DFT results

When Dy2CuB8O16 in P21/c is calculated with r2SCAN, the hole mass (along b) is 4.6 m_e and the hole mass (along c) is 13 m_e. We ran r2SCAN on Y₂Au₆Ga in P3̄m1, trigonal and found that its mean Bader charge (Y) is 1.89 e, its mean Bader charge (Au) is -0.74 e and its mean Bader charge (Ga) is 0.64 e. When Pr₃EuAl₄O₁₂ in C2, monoclinic is calculated with HSE06 (remark: 4f levels left out), the computed band gap is 2.44 eV. We ran r2SCAN on ScTaB₄ in Immm, orthorhombic and found that its width of hyperbolic range is 0.00 eV and its mean interband ε2 from 800 to 2500 nm is 33.